HSEsol run on Y4InS3 (No. 139) finished: density of states within about 0.4 eV of the Fermi level = 0.227 states/eV per atom, shear modulus (Hill average) = 52.31 GPa, Young's modulus (Hill average) = 130.1 GPa, elastic constant C11 = 204.3 GPa, elastic constant C12 = 24.91 GPa, elastic constant C13 = 22.15 GPa
HSE06 run on ScIn2GaN4 (No. 8), (010) surface, film thickness 6.4 Å finished: electron affinity = 3.99 eV
PBEsol run on Pd2AsSe (No. 14), (001) surface, film thickness 14.2 Å finished: work function = 4.94 eV
MS-B86bl run on TiPdAl (No. 194), (10-10) surface, film thickness 11.5 Å (remark: doubtful: it includes the strain energy of another functional's geometry) finished: surface energy = 2.05 J/m²
rev-vdW-DF2 run on SrPtZn (No. 129), (100) surface, film thickness 4.3 Å (remark: doubtful) finished: work function = 2.85 eV
HSE06 run on HfZrSn (No. 129), point defect Pb_Sn, 1-in-8 replacement (remark: doubtful: it includes the strain energy of another functional's geometry) finished: substitution energy = 0.73 eV
r2SCAN run on MgAu4Zn2Al (No. 166), (10-10) surface, film thickness 3.9 Å finished: work function = 4.24 eV
PBEsol run on ScV2 (No. 139), (110) surface, film thickness 6.7 Å finished: surface energy = 2.13 J/m²